At the DFT-PBEsol level, PtCo7Ge7Si (space group Cm, #8) shows an E_f of -0.35 eV per atom.
At the vdW-DF-cx level, Pb9Si2C5 (space group Pm, #6) (remark: doubtful: it includes the strain energy of another functional's geometry) shows an E_f of 0.79 eV per atom.